First-principles data

trigonal InGa3SeS3 (P3m1, no. 156); PBE+D3(BJ); directionally averaged hole effective mass (harmonic mean) 0.343 m_0
Gd4Lu3ScO12 (P-1); DFT (PBE) (remark: doubtful); directionally averaged hole effective mass (harmonic mean) 1.141 m_0